DFT results

Crystal & Space group & System & Functional & Remark & Result \\
\hline
Cs₂TlCl₃ & Immm, #71 & - & HSE06 & - & theoretical density 3.952 g/cm³; avg. NN distance r_NN 3.365 angstrom; unit-cell edge length a 4.835 angstrom; b lattice parameter 6.885 angstrom; unit cell dimension c 14.55 angstrom; mean bond length between the Cl site and its 6 nearest neighbours 3.433 angstrom \\
KMg4PAs2 & P4/mmm & at 1 GPa & HSE06 & - & calculated energy gap 1.73 eV \\
CaCoIn & Pnma, #62 & under 1.5 GPa & r2SCAN+SOC & - & N(E) within ~0.4 eV of E_F 0.947 states/eV per atom \\
MnRu₂Zn & Fm3̄m, #225 & - & r2SCAN & not the ground state; doubtful & mean atomic volume 13.3 A^3/atom \\
C₁₀H₂₄N₂NiO₆ & C2, #5 & under 4 GPa & optB86b-vdW+U & - & magnetization M 0.05 μB per atom \\
Ga₂BN₃ & Imm2, #44 & - & evGW@r2SCAN & - & calculated E_g^dir 4.600 eV \\
ScTaNi₄Ga₂ & P6̄m2, #187 & - & MACE-MPA-0 (machine-learned potential) & - & compression modulus 152 GPa \\
ZrSnPtSe₆ & P3m1, #156 & - & rev-vdW-DF2 & - & N(E) within ~0.2 eV of E_F 0.146 states/eV per atom \\